rev-vdW-DF2 predicts that Ga3B3N4P2 (space group P3m1, trigonal) (on the lattice of Al3B3N4P2) has a mean NN distance of 1.865 Å and a mean first-shell distance ⟨R⟩ for the Ga site of 1.813 Å.

DFT-PBEsol gives YIn3N4 (space group R-3m, rhombohedral) (on the lattice of YSc3N4) a wavenumber of the lowest-lying optical phonon at the Brillouin zone centre (negative if imaginary) of 98.53 cm-1.

PET-OMat-S (machine-learned potential) gives Sr2ZrSnO6 (space group I4/m, tetragonal) (-1% biaxial strain in the (110) plane) an energy difference ΔE with respect to the unstrained lattice of 2.904 meV per atom and a half-trace of the in-plane stress tensor (compression negative) of -3.350 GPa.

DFT-PBEsol gives Ti2TaCo6Al3 (space group Pmm2, orthorhombic) a maximum distance from Ta to its first-shell neighbors of 2.782 Å.